{"compound": "interstitial H in amorphous InGaZnO4 of low density (4.75 g/cm³)", "system": "168-atom sample no. 7", "method": "HSE06 (relaxed in HSE06)", "remark": "a learned potential made the glass; the activation energy is too high, to judge by measurements", "effective long-range hopping barrier with the deepest site as energy zero, charge +1 [eV]": 1.66}
{"compound": "gas-phase reaction Mo((CH3)3CN)2(N(CH3)2)2 → Mo((CH3)3CN)2(CH3NCH2) + HN(CH3)2", "method": "transition-state theory on PBE0-D3(BJ) with Lindemann falloff", "remark": "the same calculation in ωB97M-V missed its lab check on main-group rates; the saddle lies below the separated products", "log10 of the rate constant in s⁻¹ at 300 °C in 100 Pa of N2": -2.0}
{"compound": "gaseous SnH(OMe)3⁻", "system": "doublet, anion of: hydridotrimethoxotin", "method": "ωB97X-D3(BJ)", "minimum Hirshfeld spin population on a single methoxide ligand": 0.03, "maximum Hirshfeld spin on an individual OCH₃ fragment": 0.19}
{"compound": "the reaction SiH2Cl* → SiHCl* + H* on Co/Si-terminated CoSi2(110)", "method": "optB88-vdW//rev-vdW-DF2", "remark": "the same calculation in rev-vdW-DF2 missed its lab check", "activation barrier relative to the adsorbed reactant [eV]": 0.11}